First-principles data

Q: What does r2SCAN+rVV10 give for Rb$_{2}$BaO$_{2}$ (P$\bar{3}$m1)?
A: The formation energy is -1.8 eV per atom.

Task: estimate the r²SCAN result for Nd$_{2}$As$_{4}$O$_{9}$ (P$\bar{1}$).
Answer: formation energy -2.2 eV per atom